Calculated properties

Task: estimate the MS-PBEl result for Sr2Zn2GeSn (P-6m2).
Answer: density of states within about 0.2 eV of the Fermi level 0.286 states/eV per atom

Q: What does HSE06 hybrid DFT give for LaAu2ZnAl (I-4m2)?
A: The density of states within about 0.2 eV of the Fermi level is 0.566 states/eV per atom.

Q: What does r2SCAN meta-GGA give for the (0 1 0) Ti3MoC4 surface (C2/m) (7.6 Å thick film)?
A: The density of states within about 0.2 eV of the Fermi level is 0.346 states/eV per atom.

Task: estimate the r2SCAN meta-GGA result for the (0 1 0) FeCo3Pt surface (P2_1/m) (5.4 Å thick film).
Answer: density of states within about 0.2 eV of the Fermi level 0.757 states/eV per atom, spin polarisation near the Fermi level -70.36 % and largest spin moment on one atom 3.203 μB

Task: estimate the DFT (PBEsol) result for a thin film exposing the (10-10) face of Hf6Sn2Ge (about 13 Å thick, orientation given in the ordered crystal's axes, with zinc in place of the outermost tin).
Answer: density of states within about 0.2 eV of the Fermi level 1.077 states/eV per atom

Task: estimate the HSE06 hybrid DFT result for the (1 0 0) dicobalt nitride surface (Pnnm) (8.4 Å thick film).
Answer: density of states within about 0.2 eV of the Fermi level 0.296 states/eV per atom

Q: What does DFT (PBEsol) give for the (110) surface of Ti2NbRh3 (P4/mmm) (4.1 Å film)?
A: The density of states within about 0.2 eV of the Fermi level is 1.184 states/eV per atom.

Task: estimate the HSE06 hybrid DFT result for the (10-10) MgYRh surface (P-62m) (6.3 Å thick film).
Answer: density of states within about 0.2 eV of the Fermi level 0.303 states/eV per atom

Q: What does DFT-LDA give for Fe2Pd6Ag (C2/m)?
A: The density of states within about 0.2 eV of the Fermi level is 0.699 states/eV per atom, the spin polarisation near the Fermi level is -54.89 % and the largest spin moment on one atom is 3.076 μB.

Task: estimate the HSE06 hybrid DFT result for BaIrRh2In4 (R-3m).
Answer: density of states within about 0.2 eV of the Fermi level 0.417 states/eV per atom

Q: What does DFT-LDA give for MnNiSe2 (P-3m1) (remark: doubtful)?
A: The density of states within about 0.2 eV of the Fermi level is 0.458 states/eV per atom, the mean Fermi velocity is 3.132 10⁵ m/s, the spin polarisation near the Fermi level is 42.65 % and the largest spin moment on one atom is 3.756 μB.

Q: What does DFT (PBEsol) give for Fe4Rh5Zn (P4/mmm)?
A: The density of states within about 0.2 eV of the Fermi level is 0.723 states/eV per atom, the spin polarisation near the Fermi level is -62.85 %, the shear modulus (Hill average) is 92.95 GPa, the Young's modulus (Hill average) is 244.7 GPa, the elastic constant C11 is 297.9 GPa and the elastic constant C12 is 186.4 GPa.

Task: estimate the HSE06 hybrid DFT result for the (10-10) CaScSe2 surface (R-3m) (5.7 Å thick film).
Answer: density of states within about 0.2 eV of the Fermi level 0.602 states/eV per atom

Task: estimate the HISS+SOC result for a thin film exposing the (100) face of SrIn2Bi (with a thickness of about 10 Å, orientation given in the ordered crystal's own axes) (remark: doubtful).
Answer: density of states within about 0.2 eV of the Fermi level 0.387 states/eV per atom

Q: What does r2SCAN meta-GGA give for MnAg3Se4 (I-42m)?
A: The density of states within about 0.2 eV of the Fermi level is 0.573 states/eV per atom, the spin polarisation near the Fermi level is 53.07 % and the largest spin moment on one atom is 3.431 μB.

Q: What does HSE06 hybrid DFT give for the (010) surface of Rh2AgZn3 (Cmmm) (6.3 Å film)?
A: The density of states within about 0.2 eV of the Fermi level is 0.215 states/eV per atom.

Task: estimate the r2SCAN meta-GGA result for the (11-20) NbCu2 surface (P6/mmm) (6.4 Å thick film).
Answer: density of states within about 0.2 eV of the Fermi level 0.803 states/eV per atom

Task: estimate the MS0 result for an atomically thin sheet of RhMnSe4 (P2/m) (1-layer).
Answer: density of states within about 0.2 eV of the Fermi level 0.426 states/eV per atom, spin polarisation near the Fermi level 6.64 % and largest spin moment on one atom 3.058 μB

Q: What does HSEsol give for the (10-10) surface of Cu11Al (P-62m) (7.6 Å film) (remark: doubtful)?
A: The density of states within about 0.2 eV of the Fermi level is 0.271 states/eV per atom.

Q: What does r2SCAN meta-GGA give for the (0 0 1) rock salt yttrium monoantimonide surface (18.4 Å thick film)?
A: The density of states within about 0.2 eV of the Fermi level is 0.078 states/eV per atom.

Q: What does MS-PBEl give for Au2Sb (P6_3/mmc)?
A: The density of states within about 0.2 eV of the Fermi level is 0.326 states/eV per atom.

Q: What does DFT-LDA give for the (1 0 0) MnPd4Cu4 surface (I4/mmm) (7.9 Å thick film)?
A: The density of states within about 0.2 eV of the Fermi level is 0.521 states/eV per atom, the spin polarisation near the Fermi level is -4.48 % and the largest spin moment on one atom is 3.703 μB.

Q: What does r2SCAN meta-GGA give for Ca2LaNi (P4mm)?
A: The density of states within about 0.2 eV of the Fermi level is 0.891 states/eV per atom and the mean Fermi velocity is 2.771 10⁵ m/s.

Q: What does HISS give for a thin film exposing the (11-20) face of MnCuGa (~8 Å thick, outermost Cu replaced by Ag)?
A: The density of states within about 0.2 eV of the Fermi level is 0.264 states/eV per atom, the spin polarisation near the Fermi level is -20.49 % and the largest spin moment on one atom is 4.266 μB.